Computed values

According to DFT-r2SCAN, a neutral Se vacancy in BaGa2SiSe6 (space group P1) has a total magnetic moment difference (cell with one vacancy minus perfect cell) of 0.00 μ_B.
According to r2SCAN+rVV10, against HSE06's band edges, bismuth replacing magnesium in zinc blende magnesium selenide (space group F-43m) has a donor ionization energy ΔED from the conduction band edge of 1.15 eV, an acceptor ionisation energy (EA − EV) of 3.16 eV and a depth of the defect's deepest level from the nearer band edge of 1.15 eV.
At the r2SCAN+U+rVV10 level, Mg₃BeCr₈F₄₈ (space group P-1) shows a mass density of 3.39 g/cc and an energy relative to competing phases of 19 meV/atom.
At the HSEsol level, Al₂SnO₄ (space group Ama2) shows a calculated Eg^dir of 4.60 eV, a mass density of 4.09 g/cc and an energy relative to competing phases of 120 meV/atom.
According to r2SCAN+rVV10, K₂Y₂Bi₂S (space group I4/mmm) has a volume of 35.0 A^3/atom.
At the DFT-r2SCAN level, MgZn2-type UNi₂ (remark: the magnetic order is undecided) shows a largest site-resolved magnetic moment of 1.54 μ_B, a net magnetization of 0.00 T, a modulus of the electron spin polarization P(EF) of 0.00 % and a min(E_non-FM) − EFM of -4 meV per magnetic atom. When it is measured, the saturation moment per atom is 0.0433 μB (Laves phase, 5 K, from approach to saturation fit).
At the r2SCAN+rVV10 level, ScSn₃ (space group Pm-3m) (spin polarization neglected) shows a mass density of 6.96 g/cc, an E_coh per atom of 3.92 eV atom⁻¹ and a density of states at the Fermi level of 0.612 per eV per atom.
At the rev-vdW-DF2 level, 2H-molybdenum(IV) selenide (space group P6₃/mmc) shows a ΔEf of -0.68 eV atom⁻¹. Measurements on it find a formation enthalpy of -234.4 kJ/mol (298 K, fluorine combustion calorimetry).
At the DFT-r2SCAN level, CoRu3 (space group P63/mmc) shows a bulk modulus of 289 GPa.
According to r2SCAN+rVV10, UTiNb2O10 (space group Fddd) has a ΔEf of -3.12 eV atom⁻¹.
At the DFT-r2SCAN level, Mn₃Co₄Ga (space group I4/mmm) shows a degree of elongation of the equilibrium particle shape of 1, a Wulff shape flatness of 1.02, a Wulff-averaged surface energy of 2.19 J/m2, a ΔEf (5 nm particle) of 0.034 eV atom⁻¹ and a sphericity (Wulff construction) of 0.96.
According to the study of doping limits (r2SCAN, against HSE06's band edges), digallium trisulfide (Ga₂S₃) (space group C2/c) has an n-type Fermi-level limit below EC of 0.84 eV and a p-type dopability limit above the valence band edge of 0.28 eV.
According to DFT-HSE06, Bi(N3)3 (space group P-1) has a calculated Eg^dir of 3.24 eV and a calculated Eg (with SOC) of 2.64 eV.
At the DFT-r2SCAN level, Ag3SnTe3 (space group R-3) shows a magnetic moment per atom of 0.00 μB/atom.
At the DFT-r2SCAN level, spinel-type Fe₂AlO₄ (100) (remark: on (100), next to Fe and O) shows an Ea(H₂* dissociation, r2SCAN) of 0.45 eV, a kinetic barrier to dissociative adsorption of H₂ gas with the r2SCAN meta-GGA of 0.283 eV, a r2SCAN dissociative adsorption energy of H₂ (adjacent fragments) of 0.20 eV and a r2SCAN transition-state energy for H₂ dissociation of 0.28 eV.
At the DFT-r2SCAN level, a neutral missing oxygen atom in PdSb₂O₆ (space group P-31m) shows a total magnetic moment difference (cell with one vacancy minus perfect cell) of 0.00 μ_B.